Calculated properties

At the HSE06 level, Ge3SnTe4 [Pmmm, no. 47] (remark: doubtful: it includes the strain energy of another functional's geometry) shows an energy of formation of -0.07 eV per atom.
At the PBEsol level, BaNi2O3 [Cmmm] shows an energy of formation of -1.46 eV per atom.